{"compound": "hydroxylated m-ZrO2(-111) slab carrying 4.5 bridging OH per nm²", "system": "tricarbonyl(trimethylenemethane)ruthenium adsorbed on a full inhibitor layer of bis(dimethylamino)dimethylsilane (bound by SiMe2(NMe2)2 + H* → SiC4H12N* + C2H7N; 2.3 per nm²), surface cell area 1.33 nm², p = 10 Pa", "method": "transition-state theory on rev-vdW-DF2//r2SCAN+rVV10", "remark": "not checked against measurements; the reference layer relaxed to a lower form; with estimated vibrations", "log10 of the equilibrium fractional coverage by the intact molecule at 250 °C, ignoring reactions": -11.4}